crystal & symmetry & system & theory & remark & result \\
\hline
a-SiO_x with x = 1.5 (simulation cell: Si$_{44}$O$_{66}$) & - & reaction Si-Si + HF → Si-F + H-Si of one molecule with one Si-Si bond, at one 2.34 Å bond picked as typical, with the attacked Si bonded to 2 O and 2 Si, and the leaving Si to 4 Si at angles of 96°, 97° and 104° to the bond & r²SCAN+rVV10 & the glass is a bond-switching model; other bonds change too & zero-point energy correction to the transition-state energy relative to the free gas and the empty glass -0.06 eV \\
Fe interstitial in a-SiO$_2$ & - & q = -1, average of the lowest-energy sites of the cells & r²SCAN & this method missed its lab check; a learned potential made the glass & distance between Fe and the closest atom 1.87 Å \\
gaseous Sn(SiH3)3⁺ & - & cation of: tris(silyl)tin & ωB97M-V//ωB97X-D3(BJ) & - & ground-state multiplicity 1 \\
monoclinic GaInO$_4$Zn & P2/m & vacancy–H complex (V$_\text{Zn}$–H$_\text{i}$), ordered cation arrangement, net magnetization 1 μB (q = 0), 0 μB (q = -1) & HISS + one-dimensional multiphonon theory with HSE06 coupling & one charge is never the lowest (negative U); other routes probably dominate; near or past the s-wave limit, so it only shows fast capture; such values missed their lab check badly, and real capture can be far faster & direct multiphonon hole capture cross-section at 300 K, charge state -1 1.5e-13 cm² \\